Within rev-vdW-DF2, Ti(CH3CH(CH3)O)2 adsorbed on Al-terminated γ-TiAl(110) is found to have a shortest bond from adsorbate Ti to surface Ti of 2.60 angstrom, a nearest surface Al distance from adsorbate Ti of 2.79 angstrom, a nearest surface Al distance from adsorbate O of 1.92 angstrom, a d_C–C of the adsorbed species of 1.52 angstrom, a Ti-O bond length of the adsorbed species of 1.98 angstrom and a C-O bond length of the adsorbed species of 1.45 angstrom.